Simulation summary

| formula | space group | functional | net magnetization [Bohr magnetons per atom] |
|---|---|---|---|
| NiBO2 | I-42d, No. 122 | r2SCAN+U | 0.2 |